First-principles data

formula & system & functional & remark & result \\
\hline
reaction Ir(EtCp)(chd)* → Ir(EtCp)* + chd* on Ir(111) precovered with 5.0 O per nm² & 1.61 nm² cell, chd: 1,3-cyclohexadiene & harmonic transition-state theory on optB88-vdW//rev-vdW-DF2 & the same calculation in rev-vdW-DF2 missed its lab check on clean surfaces' barriers; the path may rise further; any barrier to entering the layer is left out; only an estimate, as no saddle converged; may be too fast, as any rise to the separated fragments isn't counted & decadic logarithm of the reactive sticking coefficient at 300 °C in the absence of blocking by the layer 0.0 \\
interstitial Ga near a-SiO$_{2}$ on a-InGaZnO$_{4}$, model 2 & within amorphous SiO$_{2}$, 2.3 Å off interface 2, attached to 4 O in charge state q = +3, to 1 O in charge state q = +1 & HSE06 & one site in one model; not converged with the cell's size; its depth differs with its charge; this method missed its lab check; includes rebonding & mass-weighted atomic displacement on charge capture or emission, ΔQ (+3/+1) 34.0 amu^½ Å \\
a-Ga-Zn-O (cation ratio Ga:Zn = 2:1) & Ga atom (with a share of the trapped electrons; neighbours O at 1.87, 1.89 and 1.94 Å; nearest metal Ga at 2.43 Å; 1.31 Å from the defect) at an O vacancy (charge 0; the missing O was bonded to 3 Ga; nearest metals Ga at 1.3 Å, Ga at 1.8 Å, Ga at 2.9 Å, Zn at 3.4 Å and Ga at 3.5 Å) & r2SCAN ΔSCF & not checked against measurements; a learned potential made the glass; includes a lasting rearrangement of the glass & ΔE$_{B}$(Ga 2p) with respect to the pristine-film Ga average -0.56 eV \\
(111)-stacked superlattice of MgO and ZnO, both in the sodium chloride structure & alternating 3 and 1 cation layers, zero stress, space group R-3m, pseudocubic axes with a ≤ b ≤ c & PBEsol & the same calculation in r2SCAN+rVV10 missed its lab check & polar soft-mode frequency ω$_{SM}$ along a 123 cm^-1; soft-mode frequency ω$_{s}$ in the b direction 123 cm^-1; soft-mode wavenumber along c 123 cm^-1; soft-mode fraction of the ionic dielectric constant along a 0.12; soft-mode dielectric strength normalised to the sum over all polar phonons (E ∥ b) 0.12; fractional soft-mode contribution to ε$_{ion}$ along c 0.12 \\